First-principles data

According to PET-OMat-S (machine-learned potential), Zr4MgN5 in I4/m, tetragonal has an enthalpy of formation of -1.68 eV/atom.
According to PBEsol, YInO2 in Pmmm, orthorhombic has an enthalpy of formation of -2.11 eV/atom.
According to PET-MAD-S 1.6 (machine-learned potential), Ba4AsTe3 in Pm-3m has an enthalpy of formation of -1.84 eV/atom.
According to r²SCAN+rVV10, Mo2WNbTe8 in Pmm2, orthorhombic has an enthalpy of formation of -0.30 eV/atom.
According to LDA, PbCoLa in P4/nmm, tetragonal has an enthalpy of formation of -0.26 eV/atom.
At the MS2 level, SnSc4Se3 in Cmmm, orthorhombic (remark: doubtful: it includes the strain energy of another functional's geometry) shows an enthalpy of formation of -1.42 eV/atom.
According to PET-OMat-S (machine-learned potential), PdHf2Cr in Fm-3m, cubic has an enthalpy of formation of -0.23 eV/atom.
At the r2SCAN level, BiLi in P63/mmc, hexagonal shows an enthalpy of formation of -0.21 eV/atom.
At the r2SCAN level, RuBaN3 in Pmc21, orthorhombic (remark: doubtful) shows an enthalpy of formation of -0.37 eV/atom.
At the SG4 level, Ti2GeAs3 in P-4m2, tetragonal shows an enthalpy of formation of -0.70 eV/atom.
According to PBEsol, AlGaPSb in Pmc21, orthorhombic has an enthalpy of formation of -0.24 eV/atom.
At the PET-OMat-S (machine-learned potential) level, GaAl3Ru4Fe4Nb4 in P-43m, cubic shows an enthalpy of formation of -0.43 eV/atom.
According to PBEsol, Pt2NbSnSe8 in P2/m, monoclinic (remark: doubtful: it includes the strain energy of another functional's geometry) has an enthalpy of formation of -0.40 eV/atom.
According to vdW-DF-cx, Sr3Mg2P4 in C2/m (remark: doubtful: it includes the strain energy of another functional's geometry) has an enthalpy of formation of -1.03 eV/atom.
According to vdW-DF-cx, IrNi2Si4 in R-3m has an enthalpy of formation of -0.46 eV/atom.
At the MACE-MPA-0 (machine-learned potential) level, Na4Y2ScInSe8 in C2/m shows an enthalpy of formation of -1.45 eV/atom.
According to MS0, Pb3Pd2 in P63/mmc, hexagonal has an enthalpy of formation of -0.27 eV/atom.
At the r²SCAN+D3(BJ) level, CuCa3N2O in P4/mmm, tetragonal shows an enthalpy of formation of -1.47 eV/atom.
According to PBEsol, RbMnTe2 in I-4m2 has an enthalpy of formation of -0.38 eV/atom.
At the PBEsol level, alpha-Ti3Au in Pm-3m shows an enthalpy of formation of -0.27 eV/atom.
According to mBEEF, InNi2Cu2Lu in P-4m2, tetragonal (remark: doubtful: it includes the strain energy of another functional's geometry) has an enthalpy of formation of -0.36 eV/atom.
At the MACE-MPA-0 (machine-learned potential) level, MnMo2 in I4/mmm, tetragonal (remark: not the ground state) shows an enthalpy of formation of 0.12 eV/atom.
According to HSE06, Ni2Ir7 in P-31m, trigonal has an enthalpy of formation of 0.10 eV/atom.
At the LDA level, TaLaCa2O6 in R-3, rhombohedral (remark: doubtful: it includes the strain energy of another functional's geometry) shows an enthalpy of formation of -3.42 eV/atom.